Computed values

r²SCAN+rVV10 with HSE06 band edges run on 2H-MoTe2 (P63/mmc), K on Mo's site finished: charge-state transition level (-/2-) referenced to the VBM = 0.73 eV, charge-state transition level (-/2-) under the CBM = 0.46 eV